compound	space group	functional	electron effective mass along the b axis [m_e]	electron effective mass along a [m_e]
K2UPu2Se6	C2/m	r2SCAN+rVV10	1.8	2.3